First-principles data

- trisilicon tetranitride [No. 176], β-Si3N4-type structure, in tension along [10-10], other stresses relaxed: r2SCAN meta-GGA shortest Si–N bond length at peak stress among bonds present in the unstrained crystal 1.73 Å, max. Si-N interatomic distance at max. stress (zero-strain neighbor list) 2.10 Å